First-principles data

silver tetrafluoroaurate (AgAuF4) (I4/mcm, no. 140), point defect Na_Ag, 1/4 substitution | PET-MAD-S 1.6 (machine-learned potential) | substitution energy E_sub: -3.76 eV
orthorhombic iron diselenide, point defect Sb_Se, 1/16 substitution | PBE | substitution energy E_sub: 0.82 eV
Mo2SeTe3 (P3m1, no. 156), point defect Cl_Te (site 3 of 3), 1/12 substitution | PET-OMat-S (machine-learned potential) (remark: doubtful: it includes the strain energy of another functional's geometry) | substitution energy E_sub: 0.08 eV
In2GaSb3 (Pm, no. 6), point defect Sn_Sb (site 2 of 6), 1/12 substitution | r2SCAN (remark: doubtful) | substitution energy E_sub: 0.81 eV
lutetium tantalate (LuTaO4) (P2/c, no. 13), point defect Ti_Ta, 1/4 substitution | MACE-MPA-0 (machine-learned potential) | substitution energy E_sub: 1.42 eV
GeBi2Te4 (R3m), Sb substituting for Bi (site 2 of 2), 1 in 8 | rev-vdW-DF2 | substitution energy E_sub: 0.23 eV
niobium phosphide (NbP) (I41md, no. 109), point defect W_Nb, 1/18 substitution | optB88-vdW (remark: doubtful: it includes the strain energy of another functional's geometry) | substitution energy E_sub: 1.07 eV
Li2InGa2As (P3m1, no. 156), point defect Ge_Ga (next to 1 As, 3 In and 3 Li), 1/12 substitution | PBEsol | substitution energy E_sub: 0.23 eV
TiNbS4 (Cmmm), N substituting for S (next to 2 Nb and 1 Ti), 1 in 16 | PET-OMat-S (machine-learned potential) | substitution energy E_sub: 0.71 eV
CdInAlO4 (Imma, no. 74), point defect P_O (next to 1 Al, 1 Cd and 2 In), 1/16 substitution | PBE | substitution energy E_sub: 5.90 eV
Ga2AlAs2Sb (P3m1, no. 156), point defect Pb_Ga (next to 1 As and 3 Sb), 1/8 substitution | PBEsol (remark: doubtful: it includes the strain energy of another functional's geometry) | substitution energy E_sub: 1.51 eV
ilmenite-type sodium bismuthate(V), point defect Li_Na, 1/6 substitution | optB88-vdW | substitution energy E_sub: -0.04 eV